Calculated properties

formula	space group	case	method	result
Ge1 Ni12 Zn3	Im-3m, no. 229	-	MACE-MPA-0 (machine-learned potential)	bulk modulus 164 GPa
Si1 Zr2	I4/mcm, no. 140	point defect Li(Zr), sublattice concentration 1/16	hybrid DFT (HSE06)	density of states N(E) averaged over approximately E_F ± 0.4 eV 0.500 states/eV per atom
Al3 Cu1 Ni1(11-20)	R3m, no. 160	8.3 Å thick film	DFT (LDA)	E_vac − E_F 4.46 eV
Cr1 Ir3	Pm-3m, no. 221	-	DFT (r2SCAN)	magnetic moment per atom 0.34 μB per atom